PBEsol+DMFT predicts that FeAl (space group Pm-3m) has a largest local d moment surviving at long times in the paramagnet of 0.563 μ_B and a max. d-shell μ_inst of 1.721 μ_B.
DFT-PBEsol gives the (110) As4CuGe3 surface (space group Pmn21) (10.4 Å film) a VBM depth below vacuum of 4.7 eV.
SevenNet-l3i5 (machine-learned potential) gives a neutral oxygen vacancy (V_O) (next to 2 Cd and 4 Mg) in CdMgO3Zn (space group P2/m) (24-atom cell, from the pure elements) an energy of formation of 4.0 eV.
DFT-HSE06 predicts that the (101) surface of RuNi8 (space group I4/mmm) (12.7 Å film) (remark: doubtful: the cells may be in different spin or electronic states, so their differences needn't come from the stated change) has a density of states within about 0.2 eV of the Fermi energy of 0.252 states/eV per atom and a spin polarisation near the Fermi level of -0.52 %.
HSE06+D3(BJ) gives IPoSb (space group C2/m) a theoretical largest eigenvalue gap in the neighborhood of the Fermi level of 0.884 eV and a theoretical ε(lowest unoccupied) − ε(highest occupied) of 0.884 eV.
DFT (LDA) predicts that CaAu5Ga (space group I-4m2) has a density of states within about 0.4 eV of the Fermi energy of 0.357 states/eV per atom.
DFT-r2SCAN predicts that MgP4V6 (space group P-6m2) has a lattice parameter a of 7.240 Å and a c-axis lattice parameter of 3.272 Å.
DFT-HSE06 predicts that AuPd2Pt (space group R-3m) (remark: doubtful: it includes the strain energy of another functional's geometry) has a ΔH_f of -0.1 eV atom⁻¹.
DFT-PBEsol gives C7NTa4Ti4 (space group Fdd2) (far pair) a density of states within about 0.4 eV of the Fermi energy of 0.296 states/eV per atom.
DFT-PBEsol gives KCuS (space group Cmcm) an average volume per atom of 21 Å3/atom.
DFT-r2SCAN gives Al3Ga3Y2 (space group Pmmm) a lattice parameter a of 4.246 Å, a lattice constant b of 4.273 Å and a c-axis lattice parameter of 8.388 Å.
MACE-MPA-0 (machine-learned potential) gives AsSc2 (space group P4/nmm) a wavenumber of the lowest-lying optical phonon at the Brillouin zone centre (negative if imaginary) of 98.58 cm^-1.
DFT-r2SCAN predicts that a manganese atom occupying a copper lattice site (Mn_Cu) in BCaCuNi3 (space group P6/mmm) (1 in 6) has a lattice parameter a of 5.072 Å, a c-axis lattice parameter of 6.783 Å, a doped-site bond distance d_avg, averaged over the 6 nearest neighbours of 2.520 Å and a relative change in volume per atom of 0.892 %.
rVV10 predicts that a two-dimensional (2D) nanosheet of PbSeTeZn (space group P3m1) (3 layers) (remark: doubtful) has an electron affinity χ of 4.8 eV.
DFT-HSE06 predicts that the (100) BaGaPd2Sb surface (space group P4/nmm) (4.6 Å film) has a theoretical band gap of 0.0 eV.
DFT-PBEsol gives the (110) GaGe3Ti2 surface (space group Amm2) (7.7 Å film) a surface energy per unit area of 1.5 J m-2.